Rb2KGdI6 (C2) by r2SCAN+rVV10 → other spins edge below the valence band top 0.07 eV, other spins edge above the conduction band bottom 0.89 eV
Ba4PbSbO8 (#65) by r2SCAN meta-GGA → calculated band gap 0.00 eV
BiSiTe3 (#148) by r2SCAN+rVV10 → elastic constant (C15) 6.0 GPa
Sr3GeO5 (I4/mcm) by r2SCAN meta-GGA → nearest neighbours (Ge–O) 1.75 Å, nearest neighbours (Sr–O) 2.45 Å
barium cadmium bromide (BaCd3Br8) (#166) by r2SCAN+rVV10 shifted to the HSE06 gap → onset of direct absorption at 1 per μm 3.87 eV, calculated onset above band gap 0.15 eV, onset of direct absorption at 10 per μm 4.78 eV, direct absorption at 589 nm 0.00 per μm, efficiency of an ideal solar cell 0.5 μm thick by direct absorption 0.2 %
MgAlVO4 (Imma) by r2SCAN+U → density 3.98 g/cm³
Ag3Mo3O9(AsO4) (P-1) by r2SCAN meta-GGA → mean Bader basin volume (Ag) 19.1 Å³, mean Bader basin volume (Mo) 9.2 Å³, mean Bader basin volume (As) 7.6 Å³, mean Bader basin volume (O) 13.6 Å³
intermetallic Ti2Ni2Cu (#127) by r2SCAN meta-GGA → plasma frequency 3.55 eV, rms Fermi velocity 2.86 ×10⁵ m/s, resistivity times mean free path 12.0 ×10⁻¹⁶ Ω m², lowest plasma frequency 2.95 eV, highest plasma frequency 4.51 eV, resistivity times mean free path along best axis 8.77 ×10⁻¹⁶ Ω m²
potassium thallium uranium telluride (KTl2UTe4) (#10) by r2SCAN+rVV10 → states at Fermi level with spin-orbit coupling 0.57 per eV per atom
holmium gold oxide (Ho3AuO6) (#2) by r2SCAN meta-GGA → mean Bader basin volume (Ho) 12.9 Å³, mean Bader basin volume (Au) 17.2 Å³, mean Bader basin volume (O) 12.8 Å³
AgAl2Te3I (Cm) by r2SCAN+rVV10 → electron mass (along b) 0.16 m_e, electron mass (along c) 0.88 m_e, electron mass (normal to the bc plane) 11 m_e
intermetallic Sc5Mg4Zn2 (#55) by r2SCAN meta-GGA → volume 21.6 Å³/atom